First-principles data

tetragonal TaNbAu (space group P4/nmm) was studied in DFT (LDA), where its average DOS within approximately ±0.2 eV of the Fermi level equals 0.706 states/eV per atom.